DFT results

formula & symmetry & method & result \\
\hline
NiRu2Ir9 & #123 & r2SCAN & calculated band gap 0.00 eV \\
LaPdAuGa2 & #129 & r2SCAN & field gradient Vzz (La) 4.17 ×10²¹ V/m²; field gradient's asymmetry (La) 0.00; quadrupole coupling size (La) 20.8 MHz; highest NQR line (La) 4.45 MHz; field gradient Vzz (Pd) 5.47 ×10²¹ V/m²; field gradient's asymmetry (Pd) 0.00 \\
La2Sc3Sn4 & P21/c & r2SCAN & calculated band gap with spin-orbit coupling 0.00 eV \\
RbMgHF2 & #123 & HSE06 & calculated least direct gap 7.03 eV; calculated band gap with spin-orbit coupling 6.92 eV \\
In4Ga5Bi & #59 & r2SCAN & calculated band gap 0.00 eV \\
K2Hg3Si2S8 & C2 & r²SCAN+rVV10 & hole mass (at 16° from [10−1]) 0.59 m_e; hole mass (along b) 0.82 m_e; hole mass (at 16° from [101]) 1.3 m_e \\
La2HfIr4Si3 & #115 & r2SCAN & volume 18.6 Å³/atom \\
CaIr4Ge2 & #136 & r2SCAN & bulk modulus 198 GPa \\
Ba2Ac2Mn4O11 & Cmmm & r²SCAN+U & formation energy -2.81 eV/atom \\
Ag4ZnF6 & P4/mnc & r2SCAN & nearest neighbours (Zn–F) 1.97 Å; nearest neighbours (Ag–F) 2.46 Å \\
La2Ga6Al & #164 & r2SCAN & shear modulus 47.2 GPa; Young's modulus 117 GPa; Poisson ratio 0.24; density 6.50 g/cm³; hydrostatic bulk modulus 73.3 GPa; universal anisotropy index 0.32 \\
L21 ErAu2In & - & r2SCAN & reflectance (450 nm) 56 %; reflectance (550 nm) 78 %; reflectance (633 nm) 81 %; reflectance (650 nm) 82 % \\
MgMo2Si2 & #127 & r2SCAN & reflectance (450 nm) 45 %; reflectance (550 nm) 48 %; reflectance (633 nm) 52 %; reflectance (650 nm) 52 % \\
Hf2InN & R3m & r2SCAN & colour CIELAB (L*) 76; colour CIELAB (a*) 0.00; colour CIELAB (b*) 0.00; colour CIELAB (C*) 1 \\
Ti2CuIn & #139 & r2SCAN & plasma frequency 2.12 eV; rms Fermi velocity 2.78 ×10⁵ m/s; resistivity times mean free path 32.9 ×10⁻¹⁶ Ω m²; lowest plasma frequency 1.46 eV; highest plasma frequency 2.38 eV; resistivity times mean free path along best axis 27.5 ×10⁻¹⁶ Ω m² \\
Mn2(SO4)3 & R-3 & r²SCAN+U & electron density of states mass 22 m_e; effective density of conduction states at 300 K 2.6e+21 per cm³; distance to the next conduction band of its spin 0.00 eV; hole mass 25 m_e; hole density of states mass 22 m_e; effective density of valence states at 300 K 2.6e+21 per cm³ \\